{"formula": "Sc6Ru5Ge", "sg": "No. 71", "case": "neutral Sc_Ru center (site 2 of 3), cell size N_atoms = 24", "xc": "DFT (PBEsol)", "density of states within about 0.4 eV of the Fermi level [states/eV per atom]": 0.490}
{"formula": "FeCo2Ga", "sg": "No. 225", "case": "Cd_Ga center, 1 out of 8", "xc": "DFT (r2SCAN)", "density of states within about 0.4 eV of the Fermi level [states/eV per atom]": 0.532, "spin polarisation near the Fermi level [%]": -32.93, "net spin moment of the cell [μB]": 42.23, "largest spin moment on one atom [μB]": 2.984}